Computed values

DD-PBE0 gives a Ti-on-Zn substitution in chalcopyrite ZnGeAs2 (1 in 8) (remark: doubtful: the moment doesn't fit the electron count, so bands are partly filled on this k-mesh) a theoretical energy gap between occupied and unoccupied states of 0.000 eV, a total magnetic moment per cell of 1.75 Bohr magnetons and a largest on-site spin moment of 1.122 Bohr magnetons.
DFT-HSE06 predicts that a neutral Nb-site vacancy (site 2 of 6) in triclinic Nb3Te5 (P1, #1) (32-atom cell) has a theoretical energy gap between occupied and unoccupied states of 0.000 eV.
DFT-PBEsol gives a neutral As interstitial in InAl7P4As4 (Pm) (32-atom cell) a theoretical energy gap between occupied and unoccupied states of 0.000 eV.
optB88-vdW predicts that a neutral As-site vacancy (site 5 of 6) in triclinic In4GaBAs6 (P1, #1) (36-atom cell) has a theoretical energy gap between occupied and unoccupied states of 0.000 eV.